PBEsol ΔSCF on r2SCAN+rVV10 geometries predicts that a C atom (in C13H17HfO4; bonded to H, 2 C and Hf; C-C 1.41 to 1.42 Å, C-Hf 2.53 Å; one of 4 alike) of the adsorbed product of the step O-Hf(MeCp)2(OMe)* + O3 → O-Hf(MeCp)(OMe)(MeCpO3)* (earlier: Hf(MeCp)2Me(OMe) binds at O-H and loses Me as CH4) on α-cristobalite SiO2(101) with 4.9 Q³ silanols/nm² (adsorption density 0.61 nm⁻²) (remark: not checked against measurements; the product may have lower forms) has a core-level C 1s binding-energy shift (relative to C bonded to H, 2 C and Hf in gaseous Hf(MeCp)2Me(OMe), 1.42, 1.42 and 2.50 Å from its heavy neighbours) of 0.48 eV.
RPBE ΔSCF on r2SCAN+rVV10 geometries gives a C atom (bonded to O and 2 C, and to Ir of the surface; C-O 1.40 Å, C-C 1.44 to 1.52 Å, C-surface Ir 2.12 Å) of intact adsorbed hexafluoroacetylacetone (enol) on Ir(111) (clean surface) (adsorption density 0.98 nm⁻²) (remark: not checked against measurements) a core-level C 1s binding-energy shift (relative to C bonded to O and 2 C in gaseous Hhfac, 1.31, 1.36 and 1.52 Å from its heavy neighbours, after adding the adsorbate-free surface's work function) of -2.67 eV.
HSE06 ΔSCF on r2SCAN+rVV10 geometries gives a C atom (bonded to H, O and 2 C; one of 4 alike) of intact adsorbed Hf(OiPr)4 on (0001)-oriented α-Al2O3 with its surface hydroxylated to 15.3 bridging OH per nm² (adsorption density 0.73 nm⁻²) (remark: not checked against measurements) a core-level C 1s binding-energy shift (relative to C bonded to H, O and 2 C in gaseous Hf(OiPr)4) of -0.94 eV.
HSE06 ΔSCF on r2SCAN+rVV10 geometries predicts that a C atom (in C9H24HfN3; bonded to 3 H and C; one of 3 alike) of the adsorbed product of the step O-H* + Hf(NEtMe)4 → O-Hf(NEtMe)3* + HNEtMe on hydroxylated bixbyite In2O3(111) surface with 3.4 bridging OH groups per nm² (adsorption density 0.56 nm⁻²) (remark: not checked against measurements; the product may have lower forms) has a C 1s core-level shift vs. C bound to 3 H and another C in gas-phase TEMAH of -1.44 eV.
PBEsol ΔSCF on r2SCAN geometries gives chlorine on the carbon site next to a silicon vacancy in 4H-silicon carbide (4H polytype, charge -1, on the Si site with 4 C at 1.88 to 1.89 Å and the C site with 4 Si at 1.88 to 1.90 Å, atom: C with 3 Si at 1.78 to 1.79 Å, 2.1 Å from the defect) (remark: such values missed their lab check) a C 1s binding energy shift with respect to the corresponding site in the pristine bulk of -2.12 eV and a C 1s core-level shift with respect to the site-averaged pristine bulk value of -2.14 eV.
HSE06 ΔSCF on r2SCAN+rVV10 geometries predicts that a C atom (in a molecule with no bond to the surface; bonded to 3 H and O) of intact adsorbed MeOH on (OH + H)/Si(100)-(2×1) (one pair per dimer, all OH on one side of the row) (adsorption density 0.85 nm⁻²) (remark: not checked against measurements) has a shift in carbon 1s binding energy from that of C bonded to 3 H and O in methanol vapor of -1.63 eV.
RPBE ΔSCF on r2SCAN+rVV10 geometries gives a C atom (in CH3; bonded to 3 H, and to Ru of the surface) of reacted HfCp2Me2 (split into C11H13Hf (on O) and CH3 (on Ru)) on (0001) face of ruthenium with 25% of its hcp hollows filled by oxygen in a 2×2 superstructure (adsorption density 0.99 nm⁻²) (remark: not checked against measurements; other products may be lower) a core-level C 1s binding-energy shift (relative to C bonded to 3 H and Hf in gaseous HfCp2Me2, after adding the adsorbate-free surface's work function) of -0.71 eV.
PBEsol ΔSCF on r2SCAN+rVV10 geometries predicts that a C atom (bonded to H and 2 C, and to Hf of the surface) of intact adsorbed MgCp2 on monoclinic HfO2(-111) hydroxylated to 2.3 bridged and 2.3 terminal OH groups/nm² (adsorption density 0.76 nm⁻²) (remark: not checked against measurements; partly dissociated, with a bond stretched by over 18%) has a C 1s core-level shift with respect to C bound to H, 2 C and Mg in gas-phase magnesocene of -1.51 eV.
RPBE ΔSCF on r2SCAN+rVV10 geometries predicts that a C atom (bonded to 3 H and C) of intact adsorbed EtOH on Rh(111) (clean surface) (adsorption density 1.01 nm⁻²) (remark: not checked against measurements) has a core-level C 1s binding-energy shift (relative to C bonded to 3 H and C in gaseous EtOH, after adding the adsorbate-free surface's work function) of -1.12 eV.
r2SCAN ΔSCF on HSE06 geometries gives a C atom (bonded to 3 Si at 1.78 to 1.79 Å; 2.1 Å from the defect's centre; 6.0 Å into the 4H-SiC from the interface at the C face (000-1) of 4H-SiC) at a Si vacancy (charge -3; spin moment 1 μB; 3.9 Å into the 4H-SiC from the interface at the C face (000-1) of 4H-SiC) in a stack of SiO2/4H-SiC stack with (0001) and (000-1) interfaces (model 4) (remark: atoms' shifts narrowly missed their lab check; one small model of the interface; the mean of any spin-split line) a shift in the carbon 1s core-electron binding energy from its mean inside the pristine 4H-SiC of -2.93 eV.
PBEsol ΔSCF on r2SCAN+rVV10 geometries gives a C atom (bonded to 2 H, N and C) of intact adsorbed BuNH2 on Mo(110) (clean surface) (adsorption density 0.89 nm⁻²) (remark: not checked against measurements) a core-level C 1s binding-energy shift (relative to C bonded to 2 H, N and C in gaseous BuNH2, after adding the adsorbate-free surface's work function) of -0.58 eV.
RPBE ΔSCF on r2SCAN+rVV10 geometries predicts that a C atom (bonded to 3 H and C) of intact adsorbed HNEtMe on clean (110) surface of NiAl (adsorption density 1.08 nm⁻²) (remark: not checked against measurements; the hole is probably overscreened in this small cell; a charge-transfer final state, so the main line may lie higher) has a core-level C 1s binding-energy shift (relative to C bonded to 3 H and C in gaseous HNEtMe, after adding the adsorbate-free surface's work function) of 0.04 eV.
PBEsol ΔSCF on r2SCAN geometries gives carbon on the nitrogen site next to carbon on the silicon site in beta-silicon nitride (No. 176) (charge +1, on the N site with 3 Si at 1.73 Å, atom: C with 3 N at 1.50 to 1.55 Å and 1 C at 1.68 Å, part of the defect) (remark: such values missed their lab check) a ΔE_B(C 1s) relative to C_Si (q = 0) of -0.17 eV.
r2SCAN ΔSCF on r2SCAN+rVV10 geometries predicts that a C atom (bonded to 3 H and Si; one of 3 alike) of intact adsorbed SiMe3Cl on clean (100) facet of the cubic polymorph of TaN (distorted structure) (adsorption density 0.65 nm⁻²) (remark: not checked against measurements; the thin slab distorts; the surface is metastable, as it has a lower form; the slab is probably too thin, so it may be 0.4 eV off; at best metastable, as a reacted form is lower; a charge-transfer final state, so the main line may lie higher) has a C 1s core-level shift relative to C bonded to 3 H and Si in gas-phase SiMe3Cl (adsorbate-free surface's work function added) of -0.56 eV and a final-state (screening) part of the C 1s shift (relative to C bonded to 3 H and Si in gaseous SiMe3Cl, after adding the adsorbate-free surface's work function) of -1.49 eV.
r2SCAN ΔSCF on r2SCAN+rVV10 geometries predicts that a C atom (in C2H6Al; bonded to 3 H and Al; one of 2 alike) of reacted AlMe3 (split into C2H6Al (on Ge) and CH3 (on Si)) on H/Si0.5Ge0.5(100)-(2×1) with two H per dimer, one on each atom (adsorption density 0.82 nm⁻²) (remark: not checked against measurements; one random arrangement of the alloy; other products may be lower) has a C 1s core-level shift (CLS) referenced to C coordinated by 3 H and Al in the free AlMe3 molecule of -1.34 eV, a C 1s BE shift (initial-state only, vs. C bound to 3 H and Al in Me3Al gas) of 0.33 eV and a final-state (screening) part of the C 1s shift (relative to C bonded to 3 H and Al in gaseous AlMe3) of -1.67 eV.
PBEsol ΔSCF on r2SCAN+rVV10 geometries predicts that a C atom (bonded to 2 H, C and S) of intact adsorbed EtSH on Cu(111) (clean surface) (adsorption density 1.14 nm⁻²) (remark: not checked against measurements) has a core-level C 1s binding-energy shift (relative to C bonded to 2 H, C and S in gaseous EtSH, after adding the adsorbate-free surface's work function) of -1.29 eV.
RPBE ΔSCF on r2SCAN+rVV10 geometries gives a C atom (in C2H5S; bonded to 2 H, C and S) of reacted EtSH (split into C2H5S (on Ru) and H (on Ru)) on bare RuAl(110) (coverage 1.00 per nm²) (remark: not checked against measurements; other products may be lower) a core-level C 1s binding-energy shift (relative to C bonded to 2 H, C and S in gaseous EtSH, after adding the adsorbate-free surface's work function) of -2.37 eV.
PBEsol ΔSCF on r2SCAN+rVV10 geometries gives a C atom (in CO; bonded to O, and to Ni of the surface) of reacted Cr(CO)6 (split into C5CrO5 (on Ni and Si) and CO (on Ni)) on clean NiSi(010) (Pnma setting, b the shortest axis) (adsorption density 0.89 nm⁻²) (remark: not checked against measurements; the thin slab distorts; the surface is metastable, as it has a lower form; other products may be lower) a C 1s BE shift (adsorbate-free surface WF added, ref. C bound to O and Cr in Cr(CO)6 gas) of -2.65 eV.